Simulation summary

Q: What does DFT-LDA give for indium tantalate (Cmmm) (same cell size and shape as GaTaO₄)?
A: The wavenumber of the lowest-lying optical phonon at the Brillouin zone centre (negative if imaginary) is -155.9 1/cm.

Q: What does r2SCAN meta-GGA give for Nb1 Pd4 (I4/m) (ε_biax = -0.5% in the (001) plane)?
A: The wavenumber of the lowest-lying optical phonon at the Brillouin zone centre (negative if imaginary) is 131.7 1/cm.

Task: estimate the DFT (PBEsol) result for N1 Nb2 Zr1 (P4/nmm).
Answer: wavenumber of the lowest-lying optical phonon at the Brillouin zone centre (negative if imaginary) 83.93 1/cm

Task: estimate the DFT-LDA result for NiAs-type SnCu.
Answer: wavenumber of the lowest-lying optical phonon at the Brillouin zone centre (negative if imaginary) 116.2 1/cm

Q: What does r2SCAN+D3(BJ) give for Br3 I1 (P-1)?
A: The wavenumber of the lowest-lying optical phonon at the Brillouin zone centre (negative if imaginary) is 39.03 1/cm.

Task: estimate the DFT (PBEsol) result for Al2B6N5P3 (P3m1) (-3% biaxial strain in the (0001) plane).
Answer: wavenumber of the lowest-lying optical phonon at the Brillouin zone centre (negative if imaginary) 69.33 1/cm

Task: estimate the DFT-LDA result for Sn2STe (R-3m) (at 2 GPa).
Answer: wavenumber of the lowest-lying optical phonon at the Brillouin zone centre (negative if imaginary) 16.87 1/cm

Q: What does PET-OMat-S+D3(BJ) (machine-learned potential) give for Al1 Ca1 H1 Sn1 (P3m1)?
A: The wavenumber of the lowest-lying optical phonon at the Brillouin zone centre (negative if imaginary) is 136.3 1/cm.